{"compound": "4H-SiC", "system": "lithium dopant on a silicon site (Li_Si), 4H structure, k site of the Si sublattice, charge state 0, 2S = 3, n_def = 1e20 cm⁻³", "method": "r2SCAN + T-matrix and Boltzmann transport", "remark": "this method missed its lab check; leaves out scattering by the defect's spin or reorientation; the change in the bonds probably reaches beyond the atoms calculated", "defect contribution to the mean phonon scattering rate at 2 THz [ns⁻¹]": 0.64, "defect contribution to the mean phonon scattering rate at 3 THz [ns⁻¹]": 3.4, "defect contribution to the mean phonon scattering rate at 4 THz [ns⁻¹]": 12, "defect contribution to the mean phonon scattering rate at 6 THz [ns⁻¹]": 110, "defect contribution to the mean phonon scattering rate at 8 THz [ns⁻¹]": 170, "defect contribution to the mean phonon scattering rate at 12 THz [ns⁻¹]": 110}
{"compound": "monoclinic Ga2O3", "system": "hafnium dopant on a gallium site (Hf_Ga), octahedral Ga site, +1 charge state, free-carrier scattering neglected, defect concentration 1×10²⁰ cm⁻³", "method": "HSE06 (partly with r2SCAN force constants) + T-matrix and Boltzmann transport", "remark": "the same calculation in r2SCAN missed its lab check on dopants that give free carriers; the defect's scattering is probably a little low; the longest shear waves are probably too slow", "defect contribution to the mean phonon scattering rate at 1 THz [ns⁻¹]": 0.35}
{"compound": "GaInZnO4", "space_group": "R3m, no. 160", "system": "iron dopant on a gallium site (Fe_Ga), ordered host lattice, charge-neutral defect with 5 unpaired electron spins, N_defect = 1 x 10^20 cm^-3", "method": "r2SCAN + T-matrix and Boltzmann transport", "remark": "this method missed its lab check; leaves out scattering by the defect's spin or reorientation; the real, disordered material conducts heat much less well", "defect contribution to the mean phonon scattering rate at 0.5 THz [ns⁻¹]": 0.0010, "defect contribution to the mean phonon scattering rate at 1 THz [ns⁻¹]": 0.014, "defect contribution to the mean phonon scattering rate at 1.5 THz [ns⁻¹]": 0.067, "defect contribution to the mean phonon scattering rate at 2 THz [ns⁻¹]": 0.22, "defect contribution to the mean phonon scattering rate at 3 THz [ns⁻¹]": 1.8, "defect contribution to the mean phonon scattering rate at 4 THz [ns⁻¹]": 1.7}
{"compound": "wurtzite ZnO", "space_group": "P63mc, no. 186", "system": "antimony dopant on a zinc site (Sb_Zn), N_defect = 1e20 cm^-3, charge state +3, free-carrier scattering omitted", "method": "r2SCAN + T-matrix and Boltzmann transport", "remark": "this method missed its lab check on dopants that give free carriers; the defect's scattering is probably a little low; the change in the bonds probably reaches beyond the atoms calculated; the longest shear waves are probably too slow", "defect contribution to the mean phonon scattering rate at 0.5 THz [ns⁻¹]": 0.57, "defect contribution to the mean phonon scattering rate at 1 THz [ns⁻¹]": 8.9}
{"compound": "C", "space_group": "Fd-3m", "system": "Gd on C's site, charge -1, no free-carrier scattering, 1e20 defects/cm³", "method": "HSE06 (partly with r2SCAN force constants) + T-matrix and Boltzmann transport", "remark": "the same calculation in r2SCAN missed its lab check on dopants that give free carriers; from a small supercell, whose images affect the defect strongly", "defect contribution to the mean phonon scattering rate at 4 THz [ns⁻¹]": 66, "defect contribution to the mean phonon scattering rate at 6 THz [ns⁻¹]": 25, "defect contribution to the mean phonon scattering rate at 8 THz [ns⁻¹]": 34, "defect contribution to the mean phonon scattering rate at 12 THz [ns⁻¹]": 87, "defect contribution to the mean phonon scattering rate at 16 THz [ns⁻¹]": 170, "defect contribution to the mean phonon scattering rate at 24 THz [ns⁻¹]": 140}